First-principles data

formula & case & method & nearest-neighbour Cu–W spacing (minimum) [Å] & Bader charge of the Cu solute [e] & grain boundary expansion relative to the clean boundary, measured along the boundary normal [Å] \\
\hline
Cu at the Σ3 (112)[1$\bar{1}$0] coherent twin boundary in bcc W & substitutional (W replaced), solute loading 1.36 atoms per nm² & r2SCAN & 2.68 & -0.30 & -0.03 \\